formula  space group  method  V/N [Å^3/atom]
In₄N₃Sb  P3m1, No. 156  PBEsol  19.1
YScZn₄  C2/m, No. 12  HSE06  18.6